Simulation summary

crystal & case & theory & remark & result \\
\hline
Pt(111) (clean surface) & Ru atom (in O3Ru; bonded to 3 O, and to Pt of the surface) of the adsorbed product of the step RuO4 → RuO3* + O*, surface coverage 0.94 nm⁻² & r2SCAN+rVV10 & the program warned about the relaxation's electronic state; the product may have lower forms & length of the shortest ruthenium–oxygen bond 1.67 Å; max. Ru-O bond distance 1.79 Å; distance from adsorbate Ru to the bonded surface Pt atom 2.54 Å; vertical position with respect to the top non-H surface atom prior to adsorption 2.3 Å \\
bare RuO2(110) & surface Ru atom (bonded to 5 O; 1.4 Å below the surface's top heavy atom; one of 6 alike) & r2SCAN+rVV10 & - & length of the shortest ruthenium–oxygen bond 1.85 Å; max. Ru-O bond distance 1.98 Å \\
H–Si(100)(2×1) with one Si–H bond per dimer atom & Ru atom (in O3Ru; bonded to 3 O, and to 2 Si of the surface) of reacted RuO4 (split into O2Ru (on Si) and 2 × O (on Si)), surface coverage 0.85 nm⁻² & r2SCAN+rVV10 & other products may be lower & length of the shortest ruthenium–oxygen bond 2.06 Å; max. Ru-O bond distance 2.32 Å; shortest Ru(adsorbate)–Si(surface) bond length 2.30 Å; longest Ru–Si bond length to the surface 2.45 Å; vertical position with respect to the top non-H surface atom prior to adsorption -0.4 Å \\
bare C54-TiSi2(001) & Ru atom (in O4Ru; bonded to 4 O, and to Si and 2 Ti of the surface) of reacted RuO4 (split into O3Ru (on Si and Ti) and O (on Si and Ti)), coverage 0.64 per nm² & r2SCAN+rVV10 & the thin slab distorts; the surface is metastable, as it has a lower form; other products may be lower & length of the shortest ruthenium–oxygen bond 2.01 Å; max. Ru-O bond distance 2.16 Å; distance from adsorbate Ru to the bonded surface Si atom 2.36 Å; shortest Ru(adsorbate)–Ti(surface) bond length 2.52 Å; longest Ru–Ti bond length to the surface 3.43 Å; vertical position with respect to the top non-H surface atom prior to adsorption 1.0 Å \\
amorphous SiO2 with 4.1 Si-CH3 per nm² & Ru atom (in O4Ru; bonded to 4 O) of reacted RuO4 (turned into CH3O4Ru (with CH3 from the slab, on Si)), coverage 0.69 per nm² & r2SCAN+rVV10 & one small patch, and a learned potential made the glass; other products may be lower & length of the shortest ruthenium–oxygen bond 1.67 Å; max. Ru-O bond distance 1.91 Å; vertical position with respect to the top non-H surface atom prior to adsorption 1.1 Å \\
bare Mo(110) & Ru atom (in O2Ru; bonded to 2 O, and to 4 Mo of the surface) of reacted RuO4 (split into ORu (on Mo) and 3 × O (on Mo)), coverage 0.89 per nm² & r2SCAN+rVV10 & other products may be lower & length of the shortest ruthenium–oxygen bond 2.13 Å; max. Ru-O bond distance 2.14 Å; shortest Ru(adsorbate)–Mo(surface) bond length 2.43 Å; longest Ru–Mo bond length to the surface 2.69 Å; vertical position with respect to the top non-H surface atom prior to adsorption 1.7 Å \\